Simulation summary

1. HMg2N [No. 227]: HSE06 volume per atom 11.0 Å³ per atom
2. CdHg2STe2 [No. 44], (100) facet, 6.7 Å slab: r²SCAN EA 4.42 eV
3. 1T-VS2 [P-3m1]: rVV10 volume per atom 17.7 Å³ per atom
4. GaO [P41212], (001) surface, 13.5 Å film: HSE06 workfunction 5.31 eV